First-principles data

1. a-Si<sub>3</sub>N<sub>4</sub> slab terminated by NH<sub>2</sub> (4.3 nm⁻²) and NH (4.3 nm⁻²), Hf(NO3)4 adsorbed on a full inhibitor layer of acetic acid (bound by AcOH + NH2* → C2H3O2* + NH3; 4.3 per nm²), 1.16 nm² of surface per supercell: optB88-vdW//r2SCAN+rVV10 (remark: not checked against measurements; one patch of a glass that a learned potential made; the slab has a lower form) molecular adsorption energy (negative if bound) -1.41 eV